{"formula": "chalcopyrite copper indium selenide", "sg": "I-42d, #122", "xc": "DFT (r2SCAN)", "formation enthalpy [eV atom⁻¹]": -0.56, "experiment": "formation enthalpy -200 kJ/mol"}
{"formula": "Mg6AgGa3", "sg": "P-1", "case": "no spin", "xc": "DFT (r2SCAN)", "formation enthalpy [eV atom⁻¹]": -0.13}
{"formula": "InGaS3", "sg": "Cmc21", "xc": "HSE06+D3", "formation enthalpy [eV atom⁻¹]": -0.78}
{"formula": "Ba2NdSbO6", "sg": "R-3, #148", "xc": "DFT (r2SCAN)", "formation enthalpy [eV atom⁻¹]": -2.86}
{"formula": "LiTaWO6", "sg": "R3, #146", "xc": "r2SCAN+rVV10", "formation enthalpy [eV atom⁻¹]": -2.67}
{"formula": "Ba3IrO6", "sg": "C2/m, #12", "xc": "DFT (r2SCAN)", "formation enthalpy [eV atom⁻¹]": -2.23}
{"formula": "Hf4SnC3", "sg": "P6_3/mmc, #194", "xc": "DFT (PBEsol)", "formation enthalpy [eV atom⁻¹]": -0.94}
{"formula": "Cd6SnO8", "sg": "Fm-3m, #225", "xc": "DFT (r2SCAN)", "formation enthalpy [eV atom⁻¹]": -1.38}
{"formula": "spinel Y2CdS4", "sg": "Fd-3m, #227", "xc": "r2SCAN+rVV10", "formation enthalpy [eV atom⁻¹]": -1.95}
{"formula": "Sc3O", "sg": "P6322", "xc": "DFT (r2SCAN)", "formation enthalpy [eV atom⁻¹]": -1.57}
{"formula": "CaC (calcium monocarbide)", "sg": "C2/m, #12", "xc": "rev-vdW-DF2", "formation enthalpy [eV atom⁻¹]": -0.08}
{"formula": "YBiSe3", "sg": "Pnma, #62", "xc": "HSE06+D3", "formation enthalpy [eV atom⁻¹]": -1.32}
{"formula": "(C4H4N2)(C2I2)", "sg": "P-1, #2", "xc": "r2SCAN+rVV10", "formation enthalpy [eV atom⁻¹]": 0.31}
{"formula": "Li6Bi2O7", "sg": "P21/c", "xc": "DFT (r2SCAN)", "formation enthalpy [eV atom⁻¹]": -1.69}
{"formula": "CuNbO3", "sg": "R3c, #161", "xc": "HSEsol", "formation enthalpy [eV atom⁻¹]": -2.05}
{"formula": "Fe64NiSi63", "sg": "Pm-3m, #221", "xc": "DFT (PBEsol)", "formation enthalpy [eV atom⁻¹]": -0.61}